When KLi<sub>4</sub>Ba<sub>3</sub>H<sub>11</sub> (P2<sub>1</sub>2<sub>1</sub>2<sub>1</sub>, no. 19) is calculated with r2SCAN, the heat of formation is -0.54 eV/atom. When Mg<sub>5</sub>B<sub>2</sub> (Cmmm, no. 65) is calculated with r2SCAN, the heat of formation is 0.04 eV/atom. We ran r2SCAN on Mg<sub>2</sub>NiSn (P6<sub>3</sub>/mmc, no. 194) and found that its heat of formation is -0.22 eV/atom. When Ca<sub>5</sub>Ru<sub>2</sub>N<sub>6</sub> (C2/c, no. 15) is calculated with r2SCAN, the heat of formation is -0.71 eV/atom. When Nb2CoP (P21/m) is calculated with r2SCAN, the heat of formation is -0.70 eV/atom. When Rb<sub>2</sub>K<sub>4</sub>CdP<sub>2</sub>Te (P4/mmm, no. 123) is calculated with r2SCAN, the heat of formation is -0.62 eV/atom. We ran r2SCAN+rVV10 on HgThMoSe<sub>6</sub> (P1, no. 1) and found that its heat of formation is -0.94 eV/atom. We ran r2SCAN+U on ScTiOsO<sub>6</sub> (P4<sub>2</sub>nm, no. 102) and found that its heat of formation is -2.65 eV/atom. We ran r2SCAN on LaYTiO<sub>5</sub> (P4/mmm, no. 123) and found that its heat of formation is -3.51 eV/atom. We ran r2SCAN on Pt2Zn3Sn2 (P63/mmc) (no spin) and found that its heat of formation is -0.47 eV/atom. When Sr<sub>3</sub>Zn<sub>2</sub>O<sub>5</sub> (Cmcm, no. 63) is calculated with r2SCAN, the heat of formation is -2.36 eV/atom. We ran r2SCAN on Sc16ZnGa7Al8 (Fm-3m) and found that its heat of formation is -0.53 eV/atom. When Hg<sub>7</sub>BeSe<sub>8</sub> (P-42m, no. 111) is calculated with r2SCAN+rVV10, the heat of formation is -0.30 eV/atom. When RhPdSn (Pnma, no. 62) is calculated with r2SCAN, the heat of formation is -0.46 eV/atom. We ran r2SCAN on NiIn4C2 (P-3) (no spin) and found that its heat of formation is -0.04 eV/atom. When HgNiO<sub>3</sub> (R-3c, no. 167) is calculated with r2SCAN, the heat of formation is -0.47 eV/atom. When Sc<sub>2</sub>Be<sub>3</sub>C<sub>3</sub> (P6<sub>3</sub>/mmc, no. 194) is calculated with r2SCAN, the heat of formation is -0.51 eV/atom. When Ba<sub>2</sub>SrSeO<sub>6</sub> (Fm-3m, no. 225) is calculated with r2SCAN, the heat of formation is -2.32 eV/atom. When TiFe<sub>2</sub> (Fd-3m, no. 227) is calculated with PBEsol, the heat of formation is -0.30 eV/atom. In experiments on TiFe2 (P63/mmc), the formation enthalpy is -87.446 kJ/mol (298 K). When Co2Zn3Sb4 (P63/mmc) is calculated with r2SCAN+rVV10, the heat of formation is 0.05 eV/atom. We ran r2SCAN+rVV10 on TiTe (P6<sub>3</sub>/mmc, no. 194) and found that its heat of formation is -0.78 eV/atom. When CrVF<sub>7</sub> (P-1, no. 2) is calculated with r2SCAN+U+rVV10, the heat of formation is -3.00 eV/atom. We ran r2SCAN on BaTi<sub>2</sub>Se<sub>5</sub> (Cm, no. 8) and found that its heat of formation is -1.57 eV/atom. We ran r2SCAN+rVV10 on InGaIrS<sub>5</sub> (Cm, no. 8) (spin-unpolarized) and found that its heat of formation is -0.56 eV/atom. We ran r2SCAN+rVV10 on ZnAlPO (P1) and found that its heat of formation is -1.52 eV/atom. When In<sub>2</sub>WN<sub>4</sub> (P3<sub>1</sub>, no. 144) is calculated with r2SCAN, the heat of formation is -0.17 eV/atom. When Sr<sub>2</sub>Sc<sub>2</sub>O<sub>5</sub> (Ima2, no. 46) is calculated with r2SCAN, the heat of formation is -3.47 eV/atom. We ran r2SCAN on Fe<sub>4</sub>Ir<sub>3</sub>Ga (P-6m2, no. 187) and found that its heat of formation is -0.08 eV/atom. We ran r2SCAN on NaNbN<sub>2</sub> (R-3m, no. 166) and found that its heat of formation is -0.99 eV/atom. We ran r2SCAN+rVV10 on La2Pd2S5 (C2/m) and found that its heat of formation is -1.46 eV/atom. When YMgCo<sub>2</sub> (P2/m, no. 10) is calculated with r2SCAN, the heat of formation is -0.10 eV/atom. We ran r2SCAN+U on Ni<sub>3</sub>SiO<sub>5</sub> (R-3m, no. 166) and found that its heat of formation is -1.86 eV/atom.